DFT results

We ran r2SCAN+rVV10 on an MFM capacitor at V = 0 (film: Pca21 Hf₀.₅Zr₀.₅O₂ (001), both electrodes: W (110)) (8 cation planes thick, ordered alloy, bcc W strained to fit the film, abrupt single-domain model, polarization counted from cubic fluorite, with Zr in place of all the outermost cations at its top interface, polarized toward the top interface, at the interface that the polarization points away from) (remark: not checked against measurements) and found that its areal density of O(film)–W(electrode) contacts is 18.9 per nm², its shortest O(film)–W(electrode) distance is 2.06 Å, its mean interfacial bond length between film O and electrode W is 2.18 Å, its areal density of Zr(film)–W(electrode) contacts is 13.9 per nm², its shortest Zr(film)–W(electrode) distance is 2.95 Å and its mean interfacial bond length between film Zr and electrode W is 3.42 Å.